{"compound": "TiWAl", "space_group": "I4mm", "method": "PBEsol", "single-crystal elastic constant C13 [GPa]": 120.0, "single-crystal elastic constant C33 [GPa]": 232.9, "single-crystal elastic constant C44 [GPa]": 99.98, "Drude plasma energy ħω_p averaged over directions [eV]": 3.430, "ω_p (basal plane) [eV]": 3.890, "unscreened plasma frequency along c [eV]": 2.242}
{"compound": "Ba2TlVO6", "space_group": "I4/m", "method": "r2SCAN", "remark": "doubtful", "single-crystal elastic constant C13 [GPa]": 99.71, "single-crystal elastic constant C33 [GPa]": 235.2, "single-crystal elastic constant C44 [GPa]": 69.70, "VRH Poisson's ratio": 0.294, "isotropic aggregate V_P [km s⁻¹]": 5.645, "isotropic aggregate V_S [km s⁻¹]": 3.047}
{"compound": "NaCa₂InCl₆", "space_group": "R3", "method": "PBEsol", "single-crystal elastic constant C13 [GPa]": 20.42, "single-crystal elastic constant C33 [GPa]": 30.69, "single-crystal elastic constant C44 [GPa]": 12.02, "VRH Poisson's ratio": 0.345, "isotropic aggregate V_P [km s⁻¹]": 3.847, "isotropic aggregate V_S [km s⁻¹]": 1.870}
{"compound": "Ba2MgO2I2", "space_group": "I4/mmm", "method": "PBEsol", "single-crystal elastic constant C13 [GPa]": 12.02, "single-crystal elastic constant C33 [GPa]": 14.56, "single-crystal elastic constant C44 [GPa]": 12.24, "VRH Poisson's ratio": 0.194, "isotropic aggregate V_P [km s⁻¹]": 2.994, "isotropic aggregate V_S [km s⁻¹]": 1.845}
{"compound": "HfPtPdAu", "space_group": "I-4m2", "method": "PBEsol", "single-crystal elastic constant C13 [GPa]": 169.8, "single-crystal elastic constant C33 [GPa]": 313.0, "single-crystal elastic constant C44 [GPa]": 108.2, "VRH Poisson's ratio": 0.320, "isotropic aggregate V_P [km s⁻¹]": 4.364, "isotropic aggregate V_S [km s⁻¹]": 2.247}
{"compound": "RbCu₃O₂", "space_group": "P3̄m1", "method": "PBEsol", "single-crystal elastic constant C13 [GPa]": 10.04, "single-crystal elastic constant C33 [GPa]": 21.30, "single-crystal elastic constant C44 [GPa]": 5.34, "VRH Poisson's ratio": 0.317, "isotropic aggregate V_P [km s⁻¹]": 2.665, "isotropic aggregate V_S [km s⁻¹]": 1.379}
{"compound": "NbPdZn₂", "space_group": "P4/mmm", "method": "HSE06", "single-crystal elastic constant C13 [GPa]": 139.8, "single-crystal elastic constant C33 [GPa]": 150.1, "single-crystal elastic constant C44 [GPa]": 105.6, "VRH Poisson's ratio": 0.349, "isotropic aggregate V_P [km s⁻¹]": 4.862, "isotropic aggregate V_S [km s⁻¹]": 2.340}
{"compound": "ZrRhPdAl", "space_group": "I4̄m2", "method": "PBEsol", "single-crystal elastic constant C13 [GPa]": 163.4, "single-crystal elastic constant C33 [GPa]": 243.3, "single-crystal elastic constant C44 [GPa]": 62.39, "Drude plasma energy ħω_p averaged over directions [eV]": 2.046, "ω_p (basal plane) [eV]": 1.821, "unscreened plasma frequency along c [eV]": 2.435}
{"compound": "LuTl2InCl6", "space_group": "R3", "method": "PBEsol", "single-crystal elastic constant C13 [GPa]": 15.26, "single-crystal elastic constant C33 [GPa]": 14.13, "single-crystal elastic constant C44 [GPa]": 6.49, "VRH Poisson's ratio": 0.393, "isotropic aggregate V_P [km s⁻¹]": 2.171, "isotropic aggregate V_S [km s⁻¹]": 0.910}
{"compound": "Ta₃In", "space_group": "P4/mmm", "method": "SOGGA", "single-crystal elastic constant C13 [GPa]": 130.3, "single-crystal elastic constant C33 [GPa]": 228.5, "single-crystal elastic constant C44 [GPa]": 109.3, "VRH Poisson's ratio": 0.293, "isotropic aggregate V_P [km s⁻¹]": 4.386, "isotropic aggregate V_S [km s⁻¹]": 2.373}
{"compound": "ordered Cd₀.₈Mg₀.₂Te", "space_group": "R3m", "method": "PBEsol", "single-crystal elastic constant C13 [GPa]": 27.35, "single-crystal elastic constant C33 [GPa]": 64.75, "single-crystal elastic constant C44 [GPa]": 11.73, "VRH Poisson's ratio": 0.348, "isotropic aggregate V_P [km s⁻¹]": 3.277, "isotropic aggregate V_S [km s⁻¹]": 1.582}
{"compound": "CaPd2Sb", "space_group": "R-3m", "method": "PBEsol", "single-crystal elastic constant C13 [GPa]": 26.57, "single-crystal elastic constant C33 [GPa]": 46.19, "single-crystal elastic constant C44 [GPa]": 18.51, "Drude plasma energy ħω_p averaged over directions [eV]": 5.218, "ω_p (basal plane) [eV]": 5.949, "direction-averaged ρλ [10⁻¹⁶ Ω m²]": 13.64}
{"compound": "Cs₂Pb₂O₃", "space_group": "R3̄m", "method": "PBEsol", "single-crystal elastic constant C13 [GPa]": 4.06, "single-crystal elastic constant C33 [GPa]": 37.68, "single-crystal elastic constant C44 [GPa]": 7.67, "VRH Poisson's ratio": 0.234, "isotropic aggregate V_P [km s⁻¹]": 2.530, "isotropic aggregate V_S [km s⁻¹]": 1.492}
{"compound": "Co₂NiMgN", "space_group": "P4/mmm", "method": "PBEsol", "single-crystal elastic constant C13 [GPa]": 127.0, "single-crystal elastic constant C33 [GPa]": 328.5, "single-crystal elastic constant C44 [GPa]": 60.34, "largest local magnetic moment (spin contribution) [μ_B]": 0.513, "VRH Poisson's ratio": 0.310, "isotropic aggregate V_P [km s⁻¹]": 6.649}
{"compound": "ordered In₀.₄Al₀.₆P", "space_group": "I4̄m2", "method": "PBEsol", "single-crystal elastic constant C13 [GPa]": 60.91, "single-crystal elastic constant C33 [GPa]": 110.2, "single-crystal elastic constant C44 [GPa]": 51.44, "VRH Poisson's ratio": 0.285, "Vickers hardness H_V from an empirical formula [GPa]": 5.950, "isotropic aggregate V_P [km s⁻¹]": 6.146}
{"compound": "TiPtAuCu", "space_group": "I-4m2", "method": "PBEsol", "single-crystal elastic constant C13 [GPa]": 164.6, "single-crystal elastic constant C33 [GPa]": 287.4, "single-crystal elastic constant C44 [GPa]": 91.46, "Drude plasma energy ħω_p averaged over directions [eV]": 1.861, "ω_p (basal plane) [eV]": 2.080, "unscreened plasma frequency along c [eV]": 1.315}
{"compound": "ScGa4N5", "space_group": "I-4m2", "method": "PBEsol", "single-crystal elastic constant C13 [GPa]": 141.6, "single-crystal elastic constant C33 [GPa]": 248.5, "single-crystal elastic constant C44 [GPa]": 84.41, "VRH Poisson's ratio": 0.315, "isotropic aggregate V_P [km s⁻¹]": 7.096, "isotropic aggregate V_S [km s⁻¹]": 3.685}
{"compound": "CoPtCu", "space_group": "P4/nmm", "method": "PBEsol", "single-crystal elastic constant C13 [GPa]": 188.0, "single-crystal elastic constant C33 [GPa]": 259.1, "single-crystal elastic constant C44 [GPa]": 129.6, "largest local magnetic moment (spin contribution) [μ_B]": 1.801, "VRH Poisson's ratio": 0.316, "isotropic aggregate V_P [km s⁻¹]": 4.958}
{"compound": "Rb2AgRhH6", "space_group": "P-3m1", "method": "PBEsol", "single-crystal elastic constant C13 [GPa]": 0.71, "single-crystal elastic constant C33 [GPa]": 133.0, "single-crystal elastic constant C44 [GPa]": 2.91, "VRH Poisson's ratio": 0.294}
{"compound": "La₂BCl", "space_group": "R3̄m", "method": "HSE06", "single-crystal elastic constant C13 [GPa]": 27.22, "single-crystal elastic constant C33 [GPa]": 56.87, "single-crystal elastic constant C44 [GPa]": 28.39, "VRH Poisson's ratio": 0.259, "isotropic aggregate V_P [km s⁻¹]": 3.949, "isotropic aggregate V_S [km s⁻¹]": 2.252}
{"compound": "VPtS₃Se", "space_group": "P3m1", "method": "rVV10", "single-crystal elastic constant C13 [GPa]": 26.20, "single-crystal elastic constant C33 [GPa]": 34.88, "single-crystal elastic constant C44 [GPa]": 17.12, "largest local magnetic moment (spin contribution) [μ_B]": 1.131, "VRH Poisson's ratio": 0.268}
{"compound": "La₂RuAlO₆", "space_group": "R3̄", "method": "PBEsol", "single-crystal elastic constant C13 [GPa]": 150.2, "single-crystal elastic constant C33 [GPa]": 274.5, "single-crystal elastic constant C44 [GPa]": 69.06, "largest local magnetic moment (spin contribution) [μ_B]": 0.603, "VRH Poisson's ratio": 0.361, "isotropic aggregate V_P [km s⁻¹]": 6.220}
{"compound": "Li₂HfCl₆", "space_group": "R3̄", "method": "rVV10", "single-crystal elastic constant C13 [GPa]": 7.21, "single-crystal elastic constant C33 [GPa]": 28.37, "single-crystal elastic constant C44 [GPa]": 5.99, "VRH Poisson's ratio": 0.269}
{"compound": "BaLa₂ZnSe₅", "space_group": "I4/mcm", "method": "PBEsol", "single-crystal elastic constant C13 [GPa]": 35.52, "single-crystal elastic constant C33 [GPa]": 95.01, "single-crystal elastic constant C44 [GPa]": 27.44, "VRH Poisson's ratio": 0.281, "isotropic aggregate V_P [km s⁻¹]": 3.844, "isotropic aggregate V_S [km s⁻¹]": 2.122}